DFT results

Crystal & Space group & System & Functional & Remark & Result \\
\hline
non-polar orthorhombic Hf0.5Zr0.5O2 (space group Pbcn) doped with 18.8 cat.% Sn & - & zero pressure, one Hf13Zr13Sn6O64 SQS & r²SCAN+rVV10 & not checked against measurements & computed bandgap energy (counting any defect levels) 4.6 eV \\
polar orthorhombic (Pca21) Hf0.5Zr0.5O2 with Ti on 25% of the cation sites & - & zero external stress, single Hf12Zr12Ti8O64 SQS cell, concerted ferroelectric switching via tetragonal geometry & HSE06 on r²SCAN+rVV10 geometries & the tetragonal structure is no minimum here, so the path may pass by others & computed bandgap energy (at the transition state) 4.6 eV \\
polar orthorhombic (Pca21) ZrO2 with Mg on 6.25% of the cation sites and compensating vacancies on 3.12% of the O sites & - & stress-free, one quasi-random Zr30Mg2O62 cell, lowest unconstrained path found for polarization reversal in 32 formula units & HSE06 on r²SCAN+rVV10 geometries & - & computed bandgap energy (at the transition state) 5.5 eV \\
polar o-Hf0.5Zr0.5O2 with 3.12% of the cations replaced by Ca and 1.56% of the O sites left vacant as compensation & - & (111) layer, -3% biaxial strain, one quasi-random Zr16Hf15CaO63 structure, lowest polarization-inversion path found with no constraint on the path, 32 formula units & HSE06 on r²SCAN+rVV10 geometries & - & computed bandgap energy (at the transition state) 5.3 eV \\
polar o-ZrO2 with 3.12% of the cations replaced by Zn and 1.56% of the O sites left vacant as compensation & - & film orientation (111), -2% biaxial strain, Zr31ZnO63 simulation cell, one quasi-random structure & HSE06 on r²SCAN+rVV10 geometries & not checked against measurements & computed bandgap energy (counting any defect levels) 5.1 eV \\
wurtzite-phase Al0.75Sc0.25N in which 4.17% vacancies on the cation sublattice are compensated by 4.17% vacancies on the nitrogen sublattice & - & zero pressure, single Al34Sc12N46 SQS realization, uniform (no nucleation or domain walls) switching through the layered hexagonal structure & HSE06 on r²SCAN+rVV10 geometries & - & computed bandgap energy (at the transition state) 2.2 eV \\
molybdenum pentafluoride & C2/m & - & RPBE//rev-vdW-DF2 & has imaginary modes; open d shells are described poorly without a U; on a k-mesh that can miss the band edges & computed bandgap energy 0.4 eV \\
wurtzite Al0.75Sc0.25N with Ca on 2.08% of the cation sites and Hf on 2.08% of the cation sites & - & stress-free, one quasi-random Al34Sc12HfCaN48 cell & DFT (PBEsol) & the same calculation in HSE06 missed its lab check & computed bandgap energy (counting any defect levels) 3.3 eV \\
perovskite (SrTiO3)_4 cell with 1 O missing and Na occupying 2 of the Sr positions & - & space group Cm, lowest-energy configuration sampled, fully relaxed at zero pressure & DFT-LDA & not checked against measurements & computed bandgap energy 2.4 eV \\
a 6-layer stack of H-MoTe2 in AbA BcB CaC AbA BcB CaC stacking & - & sites lettered from the bottom, anions in capitals & HSE06 on r²SCAN+rVV10 geometries & not checked against measurements & computed bandgap energy 1.2 eV \\
layered hexagonal (held flat) GaN with Er on 4.17% of the cation sites & - & stress-free, one quasi-random Ga46Er2N48 cell & DFT (PBEsol) & the same calculation in HSE06 missed its lab check; 4f levels left out & computed bandgap energy (counting any defect levels) 1.4 eV \\
WO2F2 & Cmcm & - & optB88-vdW//rev-vdW-DF2 & has imaginary modes; on a k-mesh that can miss the band edges & computed bandgap energy 2.9 eV \\